Calculated properties

PBEsol with a finer k-mesh on r2SCAN+rVV10 geometries run on a shorted capacitor of wurtzite Al0.67Sc0.33N (0001) between Al(111) electrodes, 8 cation planes thick, ordered alloy with zigzag chains of the rarer cation, fcc Al strained to fit the film, abrupt single-domain model, with 2/3 N added for each outermost cation at its top interface, polarized toward the top interface (remark: not checked against measurements; an electrode reconstructed; an electrode reconstructed in the reference capacitor; includes any change in the interface's reconstruction) finished: energy of the N-enriched interface relative to the stoichiometric one (N2 reservoir at 0 K, no corrections) = -2.40 eV per N added
DFT-r2SCAN run on β-silicon nitride [P6_3/m], Sn_{Si}, net spin 1 μB at charge -1 and 0 μB at charge -2 (remark: one charge is never the lowest (negative U); it has rearranged away from the named sites; one vibration describes it poorly; such values missed their lab check) finished: Huang–Rhys factor in charge state -1, starting from the geometry of charge state -2 = 43, effective phonon energy ħΩ in charge state -1, along the -1/-2 configuration coordinate = 22 meV, Huang–Rhys factor in charge state -2, starting from the geometry of charge state -1 = 150, effective phonon energy ħΩ in charge state -2, along the -1/-2 configuration coordinate = 17 meV, luminescence band width at 0 K for capture of a hole by the defect with charge -2 = 0.41 eV